Simulation summary

compound, symmetry, case, method, ionization potential [eV]
ZnPSeS2, "C2/m, monoclinic", "ultrathin sheet, 2-layer stack", mTASK, 6.13